Calculated properties

Compound & System & Theory & Remark & Result \\
\hline
an O vacancy with added 2 F near the interface of amorphous SiO2 on amorphous InGaZnO4 (model 2) & 6.6 Å into the amorphous InGaZnO4 from interface 1 & hybrid DFT (HSE06) & one site in one model; a nearby site is lower; a lower state of another sort isn't counted; a lower structure may be missing; not checked against measurements & binding energy (positive if bound) relative to 2 free F atoms (Fermi level at the VBM of amorphous InGaZnO4) 5.37 eV; binding energy (positive if bound) relative to 2 free F atoms (Fermi level at mid-gap of amorphous InGaZnO4) 8.00 eV \\
near-interfacial V_O defect containing 2 added F atoms, a-HfO2 on a-InGa3Zn2O8 & d_int = 1.0 Å (in a-HfO2, from interface #1) & hybrid DFT (HSE06) & one site in one model; includes a wider rearrangement of the stack; a lower structure may be missing; not checked against measurements & binding energy (positive if bound) relative to 2 free F atoms (charge +2 before and after) 5.84 eV; binding energy (positive if bound) relative to 2 free F atoms (Fermi level at the VBM of amorphous InGa3Zn2O8) 5.84 eV; binding energy (positive if bound) relative to 2 free F atoms (Fermi level at mid-gap of amorphous InGa3Zn2O8) 6.63 eV; binding energy (positive if bound) relative to 2 free F atoms (Fermi level at the CBM of amorphous InGa3Zn2O8) 9.49 eV \\
near-interfacial V_O defect containing 2 added F atoms, a-Al2O3 on a-InGaZn4O7 & d_int = 6.4 Å (in a-InGaZn4O7, from interface #1) & hybrid DFT (HSE06) & one site in one model; not checked against measurements & binding energy (positive if bound) relative to 2 free F atoms (charge 0 before and after) 9.02 eV; binding energy (positive if bound) relative to 2 free F atoms (Fermi level at the CBM of amorphous InGaZn4O7) 9.02 eV \\
O vacancy with added 2 F near the interface of amorphous HfO2 on monolayer WSe2 & d_int = 2.0 Å (in a-HfO2, from interface #1) & HSE06+D3(BJ) & one site in one model; not checked against measurements & binding energy (positive if bound) relative to 2 free F atoms (charge 0 before and after) 12.95 eV \\
near-interfacial V_O defect containing 2 added F atoms, a-Al2O3 on a-InGaZnO4 & d_int = 0.2 Å (in a-InGaZnO4, from interface #1) & hybrid DFT (HSE06) & one site in one model; not checked against measurements & binding energy (positive if bound) relative to 2 free F atoms (charge +1 before and after) 7.66 eV; binding energy (positive if bound) relative to 2 free F atoms (charge 0 before and after) 8.79 eV \\
near-interfacial V_O defect containing 2 added F atoms, a-Al2O3 on a-SiO2 & d_int = 1.2 Å (in a-Al2O3, from interface #1) & HISS & one site in one model; a nearby site is lower; a lower state of another sort isn't counted; includes a wider rearrangement of the stack; a lower structure may be missing; not checked against measurements & binding energy (positive if bound) relative to 2 free F atoms (Fermi level at the VBM of amorphous Al2O3) 4.85 eV; binding energy (positive if bound) relative to 2 free F atoms (Fermi level at mid-gap of amorphous Al2O3) 11.35 eV \\
an O vacancy with added 2 F near the interface of amorphous HfO2 on amorphous In3GaZn2O8 & 0.5 Å into the amorphous In3GaZn2O8 from interface 2 & HISS & one site in one model; the defect moves or rebonds away from this site; a lower structure may be missing; not checked against measurements & binding energy (positive if bound) relative to 2 free F atoms (Fermi level at the VBM of amorphous In3GaZn2O8) 3.12 eV; binding energy (positive if bound) relative to 2 free F atoms (Fermi level at mid-gap of amorphous In3GaZn2O8) 6.31 eV; binding energy (positive if bound) relative to 2 free F atoms (Fermi level at the CBM of amorphous In3GaZn2O8) 9.49 eV \\
near-interfacial V_O defect containing 2 added F atoms, a-Al2O3 on a-In3GaZn2O8 & d_int = 2.6 Å (in a-In3GaZn2O8, from interface #1) & hybrid DFT (HSE06) & one site in one model; not checked against measurements & binding energy (positive if bound) relative to 2 free F atoms (charge 0 before and after) 8.98 eV; binding energy (positive if bound) relative to 2 free F atoms (Fermi level at the CBM of amorphous In3GaZn2O8) 8.98 eV \\
O vacancy with added 2 F near the interface of SiO2 on the polar faces of 4H-SiC & 0.9 Å into a-SiO2 from interface 1 (a-SiO2 on Si-face (0001) 4H-SiC) & DFT (r2SCAN) & one site in one model; not checked against measurements & binding energy (positive if bound) relative to 2 free F atoms (charge 0 before and after) 9.60 eV; binding energy (positive if bound) relative to 2 free F atoms (Fermi level at the VBM of 4H-SiC) 9.60 eV; binding energy (positive if bound) relative to 2 free F atoms (Fermi level at mid-gap of 4H-SiC) 9.60 eV; binding energy (positive if bound) relative to 2 free F atoms (Fermi level at the CBM of 4H-SiC) 9.60 eV \\
V_O–2F complex near the interface of m-HfO2(001) on a-SiO2 & m-HfO2 side of interface 1, defect-interface separation 0.2 Å & DFT (r2SCAN) & one site in one model; the defect moves or rebonds away from this site; includes a wider rearrangement of the stack; not checked against measurements & binding energy (positive if bound) relative to 2 free F atoms (Fermi level at the VBM of monoclinic HfO2) 4.76 eV; binding energy (positive if bound) relative to 2 free F atoms (Fermi level at mid-gap of monoclinic HfO2) 9.35 eV \\
O vacancy with added 2 F near the interface of orthorhombic Hf0.5Zr0.5O2(100) on amorphous SiO2 & orthorhombic Hf0.5Zr0.5O2 side, distance to interface 1 = 0.7 Å & HISS & one site in one model; not checked against measurements & binding energy (positive if bound) relative to 2 free F atoms (charge 0 before and after) 11.83 eV; binding energy (positive if bound) relative to 2 free F atoms (Fermi level at the VBM of orthorhombic Hf0.5Zr0.5O2) 1.19 eV; binding energy (positive if bound) relative to 2 free F atoms (Fermi level at mid-gap of orthorhombic Hf0.5Zr0.5O2) 7.64 eV; binding energy (positive if bound) relative to 2 free F atoms (Fermi level at the CBM of orthorhombic Hf0.5Zr0.5O2) 11.83 eV \\